[HSE06] bixbyite indium oxide, magnesium replacing indium, charge +1, spin 1, on the In site with 6 O at a mean 2.19 Å, about C1 symmetry, nucleus: In with 6 O at 2.12 to 2.32 Å, 4.28 Å from the atom with the most spin (remark: a lower, rearranged state exists): quadrupole coupling eQVzz/h of ¹¹⁵In = -115 MHz, field-gradient asymmetry η = 0.43, net spin on the atom (in its Voronoi cell) = 0.000 electrons, net s spin on the atom (in its PAW sphere) = -0.005 electrons, net p spin on the atom (in its PAW sphere) = -0.001 electrons, net d spin on the atom (in its PAW sphere) = 0.005 electrons